{"formula": "amorphous phase of In-Ga-Zn-O with 1:2:1 cation stoichiometry", "case": "In atom (neighbours O at 2.07, 2.10, 2.19, 2.20 and 2.28 Å; nearest metal Ga at 2.96 Å; 4.21 Å from the defect) at an O vacancy (charge +1; the missing O was bonded to 2 Ga and 1 Zn; nearest metals Ga at 1.9 Å, Zn at 1.9 Å, Ga at 1.9 Å, Ga at 3.1 Å and Ga at 3.3 Å)", "xc": "r²SCAN", "remark": "not checked against measurements; a learned potential made the glass; the structure isn't a minimum in HSE06; this method's Ga and In couplings were 30 to 70% too small in two measured radicals; the isotropic part lacks core polarization; this form is never the stable one in HSE06", "¹¹⁵In isotropic hyperfine coupling constant [MHz]": 21.8, "weakest principal hyperfine coupling to the indium-115 nucleus [MHz]": 21.4, "¹¹⁵In A-tensor principal value (middle by absolute value) [MHz]": 21.7, "largest-magnitude eigenvalue of the In-115 hyperfine matrix [MHz]": 22.4}
{"formula": "amorphous In-Ga-Zn oxide (In:Ga:Zn = 2:1:1)", "case": "In atom (neighbours O at 2.14, 2.16, 2.19 and 2.20 Å; H at 1.95 Å; nearest metal Zn at 2.86 Å; 1.84 Å from the defect) with the most spin in its sphere at an O vacancy holding one H (charge 0; as H on metal; the missing O was bonded to 3 In and 1 Zn; nearest metals In at 1.8 Å, Zn at 2.1 Å, In at 2.2 Å, In at 2.4 Å and Ga at 3.3 Å)", "xc": "HSE06 on r2SCAN geometries", "remark": "not checked against measurements; a learned potential made the glass; it may ionize in a larger cell; this method's Ga and In couplings were 30 to 70% too small in two measured radicals; the isotropic part lacks core polarization; this form is never the stable one in HSE06", "¹¹⁵In isotropic hyperfine coupling constant [MHz]": 1705, "weakest principal hyperfine coupling to the indium-115 nucleus [MHz]": 1624, "¹¹⁵In A-tensor principal value (middle by absolute value) [MHz]": 1629, "largest-magnitude eigenvalue of the In-115 hyperfine matrix [MHz]": 1861}